Computed values

N_O with an additional H near the a-SiO2/a-InGaZnO4 interface, model 2, 6.4 Å into the amorphous InGaZnO4 from interface 1 | HSE06 (remark: one site in one model; the glass itself may hold the carrier; includes a wider rearrangement of the stack; an unsure charge correction; its depth differs with its charge; this method missed its lab check) | +6/+5 trap level above the valence band edge of amorphous InGaZnO4 0.84 eV